Simulation summary

crystal & symmetry & case & theory & result \\
\hline
PbSe2 & C2/m & (110) surface, ending in Se over Pb & r2SCAN+rVV10 & outward relaxation of surface Se atoms relative to the slab center -0.30 angstrom \\
Ba$_{3}$AlAs$_{3}$ (001) surface & Cmce & Ba-terminated, with 2 Ba beneath & r2SCAN+rVV10 & outward relaxation of surface Ba atoms relative to the slab center 0.02 angstrom \\
Y2Al & Pnma & (101) surface, ending in Y over Al and 2 Y & DFT-r2SCAN & outward relaxation of surface Y atoms relative to the slab center -0.08 angstrom \\
Mg$_2$SmH$_7$ & P4$_1$2$_1$2 & (100) slab, top layer H (out of MgH$_2$), then MgH (out of MgH$_2$), 2 H, H, H, Sm$_2$Mg$_2$H$_2$, H, H, 2 H, MgH$_2$, MgH$_2$ and 2 H & DFT-r2SCAN & outward relaxation of surface H atoms relative to the slab center -0.05 angstrom \\
UPdGa & P-62m & (10-10) surface, ending in half a plane of UPdGa over Ga & DFT-r2SCAN & outward relaxation of surface U atoms relative to the slab center -0.02 angstrom; outward relaxation of surface Ga atoms relative to the slab center -0.28 angstrom; outward relaxation of surface Pd atoms relative to the slab center -0.47 angstrom \\
BaLaBi$_{2}$S$_{6}$ (011) surface & P2$_{1}$/c & S-terminated, with S and Bi beneath & r2SCAN+rVV10 & outward relaxation of surface S atoms relative to the slab center -0.22 angstrom \\
KNOF$_{2}$ (001) surface & Pnma & O-terminated, with K beneath & DFT-r2SCAN & outward relaxation of surface O atoms relative to the slab center 0.04 angstrom \\
Sr$_{2}$CoZnN (001) surface & P4/mmm & terminated by half a layer of CoZn, with Sr$_{2}$N beneath & DFT-r2SCAN & outward relaxation of surface Co atoms relative to the slab center -0.14 angstrom; outward relaxation of surface Zn atoms relative to the slab center 0.40 angstrom \\
ScGa$_{2}$ (001) surface & Imma & Sc-terminated, with 2 Ga beneath & DFT-r2SCAN & outward relaxation of surface Sc atoms relative to the slab center -0.25 angstrom \\
chernovite (yttrium arsenate) & - & (100) facet, O-terminated, with YAsO$_{2}$ beneath & DFT-r2SCAN & outward relaxation of surface O atoms relative to the slab center -0.02 angstrom \\
LaAg$_{2}$Si$_{2}$ (001) surface & I4/mmm & terminated by half a layer of Ag, with Si beneath & DFT-r2SCAN & outward relaxation of surface Ag atoms relative to the slab center -0.38 angstrom \\
potassium phosphide (K$_{3}$P) & P6$_{3}$/mmc & (10$\bar{1}$0) facet, terminated by half a layer of K, with K$_{2}$P beneath & r2SCAN+rVV10 & outward relaxation of surface K atoms relative to the slab center 0.01 angstrom \\
Ba$_{2}$Mn$_{2}$OSe$_{2}$F$_{2}$ (101) surface & I4/mmm & terminated by half a layer of MnO, with Ba beneath & DFT-r2SCAN & outward relaxation of surface Mn atoms relative to the slab center -0.42 angstrom; outward relaxation of surface O atoms relative to the slab center -0.30 angstrom \\
CaBi$_{2}$O$_{4}$ (10$\bar{1}$) surface & C2/c & O-terminated, with O and Ca$_{2}$Bi$_{2}$ beneath & DFT-r2SCAN & outward relaxation of surface O atoms relative to the slab center -0.10 angstrom \\
Zn$_{3}$In$_{2}$O$_{6}$ (001) surface & P2$_{1}$/m & terminated by 3 O, with 3 Zn beneath & DFT-r2SCAN & outward relaxation of surface O atoms relative to the slab center 0.06 angstrom \\
Mn2FeB2 & P4/mbm & (201) surface, ending in B over Mn & DFT-r2SCAN & outward relaxation of surface B atoms relative to the slab center -0.08 angstrom \\
NiVO$_{3}$ (010) surface & P$\bar{1}$ & O-terminated, with Ni beneath & r2SCAN+U & outward relaxation of surface O atoms relative to the slab center 0.04 angstrom \\
gadolinium ditelluride (GdTe$_{2}$) & P4/nmm & (100) facet, terminated by half a layer of GdTe$_{2}$, with GdTe$_{2}$ beneath & r2SCAN+rVV10 & outward relaxation of surface Gd atoms relative to the slab center -0.53 angstrom \\
Cr5S8 & C2/m & (11-1) surface, ending in S over S and Cr & DFT-r2SCAN & outward relaxation of surface S atoms relative to the slab center 0.03 angstrom \\
MgB2O4 & C2/c & (110) surface, ending in O over B & DFT-r2SCAN & outward relaxation of surface O atoms relative to the slab center -0.03 angstrom \\
MnTiSb$_{2}$O$_{8}$ (010) surface & Cmmm & terminated by 2 O, with MnTiSb$_{2}$O$_{4}$ beneath & r2SCAN+U & outward relaxation of surface O atoms relative to the slab center 0.06 angstrom \\
Ga$_{2}$SiTe (110) surface & I$\bar{4}$2d & Ga-terminated, with SiTe beneath & r2SCAN+rVV10 & outward relaxation of surface Ga atoms relative to the slab center -0.59 angstrom \\
Ti$_{5}$RhSb$_{2}$ (100) surface & I4/mcm & Ti-terminated, with Sb beneath & DFT-r2SCAN & outward relaxation of surface Ti atoms relative to the slab center -0.29 angstrom \\
beta-zinc tetraborate (010) surface & - & O-terminated, with 2 B (out of B$_{2}$O$_{4}$), Zn, 4 O (out of B$_{2}$O$_{4}$) and 2 O beneath & DFT-r2SCAN & outward relaxation of surface O atoms relative to the slab center -0.11 angstrom \\